At the PET-OMat-S+D3(BJ) (machine-learned potential) level, H12CuSnN2O6 in P-1 (+1.5% biaxial strain in the (100) plane) shows an energy relative to the unstrained cell of 0.837 meV/atom and a mean in-plane stress, positive in tension of 1.143 GPa.
According to GGA-PBE, Cd4S3Se in Pmm2, No. 25 (+0.8% (001) biaxial strain) has an energy relative to the unstrained cell of 0.486 meV/atom and a mean in-plane stress, positive in tension of 0.361 GPa.
At the Stillinger-Weber (force field) level, a nanosheet of MoSSe (under an in-plane biaxial strain of +1%) shows an energy relative to the unstrained cell of 2.328 meV/atom and a mean in-plane stress, positive in tension of 1.214 N/m.
At the optB88-vdW level, MoWSe2Te2 in P3m1, No. 156 (under biaxial strain of +2% in the (0001) plane, other dimensions fixed) shows an energy relative to the unstrained cell of 10.45 meV/atom and a mean in-plane stress, positive in tension of 3.292 GPa.
At the MACE-MPA-0 (machine-learned potential) level, La2NiO4 in Fmmm (+6.75% shear strain between [001] and [110]) (remark: doubtful: the cells may differ in a second way, such as a distortion that only some of them made, so their differences needn't come from the stated change) shows an energy relative to the unstrained cell of 8.910 meV/atom.
According to Stillinger-Weber (force field), Hg2ZnTe3 in Imm2 (+3% uniaxial strain along [010]) has an energy relative to the unstrained cell of 3.996 meV/atom and a uniaxial stress, positive in tension of 1.374 GPa.
At the MACE-MPA-0+D3(BJ) (machine-learned potential) level, Mg2SnSiO6 in R3 (+2.25% biaxial strain in the (10-10) plane) shows an energy relative to the unstrained cell of 9.524 meV/atom and a mean in-plane stress, positive in tension of 6.407 GPa.
According to SevenNet-l3i5 (machine-learned potential), VTiZr2C4 in Pmmm, No. 47 (uniaxial strain ∥ [100]: +3%) has an energy relative to the unstrained cell of 11.84 meV/atom and a uniaxial stress, positive in tension of 10.87 GPa.